Crystal  Symmetry  Case  Theory  Remark  Calculated band gap [eV]  observed
Pb4S2SeTe  Pm  +2.25% biaxial strain in the (100) plane, other dimensions held  r²SCAN+rVV10  -  0.47  -
rock-salt LiH  -  +1.8% shear, axes [110] and [001]  GW (G0W0 from PBE)  -  4.84  -
Ca3H2I4  I4/mmm, No. 139  -  PBE0@PBE  -  4.44  -
In2Ga3AlN6  Cm, No. 8  -  BLYP  -  0.86  -
alpha-Ta  -  +1.5% biaxial strain parallel to (110)  PBEsol+SOC  -  0.00  unstrained Ta (Im-3m): band gap 0 eV (a metal, no gap)
GdIn  Pm-3m, No. 221  constrained to the CaIn lattice  r2SCAN  -  0.00  -
Hf2InC MAX phase  P6_3/mmc, No. 194  uniaxial strain ε = +1.2% along [1-100]  PBE  -  0.00  unstrained Hf2InC (211 MAX phase, P63/mmc): band gap 0 eV (a metal, no gap)
GaIn5P3As3  P3m1  -  HSEsol  -  0.65  -
Mg3Al2N4  C2/c, No. 15  ε = +3% along [001], all other strain components zero  PBE+D3(BJ)  -  2.67  -
LaSc2BiO6  R32, No. 155  -  HSE06  -  2.94  -
NbW2Mo2Si10  Fmmm, No. 69  under biaxial strain of +1.6% in the (100) plane, other dimensions fixed  PBEsol  -  0.00  -
LiF2H  R-3m, No. 166  -  WC  -  8.04  -
27R-SiC  R3m, No. 160  uniaxial strain ε = +2% along [1-100]  PBEsol  -  1.75  unstrained SiC (α (mainly 6H), P63mc): band gap 2.86 eV (298 K)
HfSSe  P3m1  -  GW (G0W0 from PBE)  -  1.29  -
Zr2Si3C4Ge  R3m, No. 160  -  LDA  -  0.00  -
Ba2SnTiO6  Amm2  +1.5% uniaxial strain along [001], other dimensions held  PBEsol  -  2.19  -
YCd3  Fm-3m, No. 225  external pressure of 2 GPa  optB88-vdW  -  0.00  -
LiCa2LaTi4O12  I4/mmm, No. 139  constrained to the LiSr2LaTi4O12 lattice  r²SCAN0  -  4.56  -
K2NiF4-type Sr2ZrO4  -  under biaxial strain of -4.5% in the (001) plane, other dimensions fixed  HSE06@PBE  -  5.52  -
SnGe3Se4  Pm, No. 6  -  GW (G0W0 from PBE)  -  0.83  -
rock-salt InN  Fm-3m, No. 225  -  PBE+SOC  doubtful: so small a gap may close between the k-points  0.03  InN (wurtzite, P63mc): band gap 0.7 eV (298 K, approximate)
AlBN2  P-4m2  -1% biaxial strain in the (110) plane  PBE  -  2.98  -
AuGaSSe  -  two-dimensional (2D) nanosheet  HSEsol  -  0.00  -
Pt4S7Te  R3m, No. 160  -  GLLB-SC  -  1.30  -
rock-salt LiBr  -  -  HSE06@PBE  -  6.16  band gap 7.95 eV (NaCl structure)
HfZr3C4  Pm-3m, No. 221  -  PBEsol  -  0.00  -
WSSe  -  two-dimensional (2D) nanosheet  GFN1-xTB (tight binding)  -  2.13  -
WMoGe2Si2  Cm, No. 8  -1.2% biaxial strain parallel to (010)  r2SCAN  -  0.00  -
Si2GeO6  C222, No. 21  -  HSE06@PBE  -  6.36  -
SnS  -  two-dimensional (2D) nanosheet  LDA  -  1.24  -
CuGaS2  P4/mmm  -  r2SCAN  -  0.00  CuGaS2 (phase not stated): band gap 2.55 eV (single crystal, 10 K, exciton continuum energy, A exciton series)
ScGaAl2N4  P3m1, No. 156  -  PBE0  -  4.82  -